{"formula": "C9H13N5S2", "sg": "P-1", "xc": "r2SCAN+rVV10", "electrons per atom (filled shells, S 3p)": 4.5, "band centre from the valence band top (filled shells, S 3p) [eV]": -1.37}
{"formula": "Cu8Ge2As", "sg": "Immm", "xc": "r²SCAN", "electrons per atom (filled shells, As 4s)": 1.8, "band centre from the Fermi level (filled shells, As 4s) [eV]": -11.85, "electrons per atom (filled shells, As 4p)": 4.1, "band centre from the Fermi level (filled shells, As 4p) [eV]": -4.73}
{"formula": "BaAl4Te7", "sg": "Pc", "xc": "r2SCAN+rVV10", "electrons per atom (filled shells, Ba 5p)": 6.0, "band centre from the valence band top (filled shells, Ba 5p) [eV]": -13.47, "electrons per atom (filled shells, Al 3p)": 1.8, "electrons per atom (filled shells, Te 5s)": 1.7, "band centre from the valence band top (filled shells, Te 5s) [eV]": -10.51, "electrons per atom (filled shells, Te 5p)": 4.5}
{"formula": "KClO4", "sg": "Pnma", "xc": "r²SCAN", "electrons per atom (filled shells, K 3p)": 6.0, "band centre from the valence band top (filled shells, K 3p) [eV]": -10.54, "electrons per atom (filled shells, Cl 3p)": 1.4, "band centre from the valence band top (filled shells, Cl 3p) [eV]": -7.03, "electrons per atom (filled shells, O 2p)": 4.7, "band centre from the valence band top (filled shells, O 2p) [eV]": -2.54}
{"formula": "Cs2Sb2OF10", "sg": "P2/c", "xc": "r²SCAN", "electrons per atom (filled shells, O 2p)": 5.1, "band centre from the valence band top (filled shells, O 2p) [eV]": -1.11, "electrons per atom (filled shells, F 2p)": 5.6, "band centre from the valence band top (filled shells, F 2p) [eV]": -2.14}
{"formula": "SrCa7Mn6Ti2O23", "sg": "P1", "xc": "r2SCAN+U", "electrons per atom (filled shells, Mn 3d)": 4.8, "band centre from the Fermi level (filled shells, Mn 3d) [eV]": -4.73, "electrons per atom (filled shells, Ti 3d)": 2.0, "band centre from the Fermi level (filled shells, Ti 3d) [eV]": -4.56, "electrons per atom (filled shells, O 2p)": 5.1, "band centre from the Fermi level (filled shells, O 2p) [eV]": -3.49}
{"formula": "EuCrO4(OH)", "sg": "P21/c", "xc": "r²SCAN", "electrons per atom (filled shells, O 2p)": 4.7, "band centre from the valence band top (filled shells, O 2p) [eV]": -2.20, "electrons per atom (filled shells, H 1s)": 0.3, "band centre from the valence band top (filled shells, H 1s) [eV]": -5.08}
{"formula": "NiSn3(PO4)4", "sg": "Pm", "xc": "r2SCAN+U", "electrons per atom (filled shells, Ni 3d)": 8.1, "band centre from the valence band top (filled shells, Ni 3d) [eV]": -4.68, "electrons per atom (filled shells, Sn 5s)": 1.1, "band centre from the valence band top (filled shells, Sn 5s) [eV]": -6.36, "electrons per atom (filled shells, Sn 5p)": 0.9, "band centre from the valence band top (filled shells, Sn 5p) [eV]": -7.06}
{"formula": "La3PTe2", "sg": "C2/m", "xc": "r2SCAN+rVV10", "electrons per atom (filled shells, La 5d)": 2.1, "electrons per atom (filled shells, La 4f)": 0.2, "band centre from the Fermi level (filled shells, La 4f) [eV]": -2.28, "electrons per atom (filled shells, P 3p)": 3.8, "band centre from the Fermi level (filled shells, P 3p) [eV]": -2.75, "electrons per atom (filled shells, Te 5s)": 1.6}
{"formula": "Y6Ru5Cu", "sg": "Cmmm", "xc": "r²SCAN", "electrons per atom (filled shells, Y 4d)": 2.1, "band centre from the Fermi level (filled shells, Y 4d) [eV]": -1.83, "electrons per atom (filled shells, Ru 4d)": 7.5, "band centre from the Fermi level (filled shells, Ru 4d) [eV]": -1.45, "electrons per atom (filled shells, Cu 3d)": 9.7, "band centre from the Fermi level (filled shells, Cu 3d) [eV]": -3.06}
{"formula": "Ti3Ni2Pd", "sg": "P4/mmm", "xc": "r²SCAN", "electrons per atom (filled shells, Ti 3d)": 2.9, "band centre from the Fermi level (filled shells, Ti 3d) [eV]": -2.12, "electrons per atom (filled shells, Ni 3d)": 8.8, "band centre from the Fermi level (filled shells, Ni 3d) [eV]": -2.57, "electrons per atom (filled shells, Pd 4d)": 9.2, "band centre from the Fermi level (filled shells, Pd 4d) [eV]": -3.82}
{"formula": "Sr2NiPd4Ge3", "sg": "P-4m2", "xc": "r²SCAN", "electrons per atom (filled shells, Ge 4p)": 3.1, "band centre from the Fermi level (filled shells, Ge 4p) [eV]": -3.06}
{"formula": "FePt2", "sg": "Cmcm", "xc": "r²SCAN", "electrons per atom (filled shells, Fe 3d)": 6.4, "band centre from the Fermi level (filled shells, Fe 3d) [eV]": -3.70, "electrons per atom (filled shells, Pt 5d)": 9.0, "band centre from the Fermi level (filled shells, Pt 5d) [eV]": -3.57}
{"formula": "TlBi2CuS4", "sg": "Cmcm", "xc": "r2SCAN+rVV10", "electrons per atom (filled shells, Cu 3d)": 9.7, "band centre from the valence band top (filled shells, Cu 3d) [eV]": -1.75, "electrons per atom (filled shells, S 3p)": 4.7, "band centre from the valence band top (filled shells, S 3p) [eV]": -3.10}
{"formula": "U2Fe3Si5", "sg": "Ibam", "xc": "r²SCAN", "electrons per atom (filled shells, Si 3p)": 2.7, "band centre from the Fermi level (filled shells, Si 3p) [eV]": -3.90}
{"formula": "MgZr2In3", "sg": "Cmmm", "xc": "r²SCAN", "electrons per atom (filled shells, Zr 4d)": 3.3, "band centre from the Fermi level (filled shells, Zr 4d) [eV]": -1.69, "electrons per atom (filled shells, In 5s)": 1.1, "band centre from the Fermi level (filled shells, In 5s) [eV]": -6.03, "electrons per atom (filled shells, In 5p)": 2.4, "band centre from the Fermi level (filled shells, In 5p) [eV]": -2.91}
{"formula": "La3Ni2Si3", "sg": "Cmcm", "xc": "r²SCAN", "electrons per atom (filled shells, Si 3p)": 2.9, "band centre from the Fermi level (filled shells, Si 3p) [eV]": -2.49}
{"formula": "CaCuZnAl", "sg": "R3m", "xc": "r²SCAN", "electrons per atom (filled shells, Cu 3d)": 9.8, "band centre from the Fermi level (filled shells, Cu 3d) [eV]": -3.60, "electrons per atom (filled shells, Zn 3d)": 10, "band centre from the Fermi level (filled shells, Zn 3d) [eV]": -7.74, "electrons per atom (filled shells, Al 3p)": 3.4, "band centre from the Fermi level (filled shells, Al 3p) [eV]": -2.68}
{"formula": "CePdGa5", "sg": "P4/mmm", "xc": "r²SCAN", "electrons per atom (filled shells, Ce 5d)": 2.7, "band centre from the Fermi level (filled shells, Ce 5d) [eV]": -3.02, "electrons per atom (filled shells, Ce 4f)": 1.1, "band centre from the Fermi level (filled shells, Ce 4f) [eV]": -0.48, "electrons per atom (filled shells, Pd 4d)": 9.1, "band centre from the Fermi level (filled shells, Pd 4d) [eV]": -4.24}
{"formula": "magnesium metastannate", "sg": "I4/mcm", "xc": "r²SCAN", "electrons per atom (filled shells, Sn 5s)": 0.6, "band centre from the valence band top (filled shells, Sn 5s) [eV]": -6.76, "electrons per atom (filled shells, Sn 5p)": 0.9, "band centre from the valence band top (filled shells, Sn 5p) [eV]": -4.06, "electrons per atom (filled shells, O 2p)": 5.2, "band centre from the valence band top (filled shells, O 2p) [eV]": -2.22}
{"formula": "La2In5Bi5", "sg": "C2/m", "xc": "r2SCAN+rVV10", "electrons per atom (filled shells, La 5d)": 2.2, "band centre from the Fermi level (filled shells, La 5d) [eV]": -2.32, "electrons per atom (filled shells, La 4f)": 0.2, "band centre from the Fermi level (filled shells, La 4f) [eV]": -1.18, "electrons per atom (filled shells, In 5s)": 1.3, "band centre from the Fermi level (filled shells, In 5s) [eV]": -4.94}
{"formula": "CePtIn4", "sg": "Cmcm", "xc": "r²SCAN", "electrons per atom (filled shells, Ce 5d)": 2.1, "band centre from the Fermi level (filled shells, Ce 5d) [eV]": -2.39, "electrons per atom (filled shells, Ce 4f)": 1.2, "band centre from the Fermi level (filled shells, Ce 4f) [eV]": -0.51, "electrons per atom (filled shells, Pt 5d)": 9.0, "band centre from the Fermi level (filled shells, Pt 5d) [eV]": -3.66}
{"formula": "YAB (YAl3(BO3)4)", "sg": "R32", "xc": "r²SCAN", "electrons per atom (filled shells, O 2p)": 5.0, "band centre from the valence band top (filled shells, O 2p) [eV]": -2.98}
{"formula": "Ba2PtBi5", "sg": "I4mm", "xc": "r2SCAN+rVV10", "electrons per atom (filled shells, Bi 6p)": 3.6, "band centre from the Fermi level (filled shells, Bi 6p) [eV]": -2.40}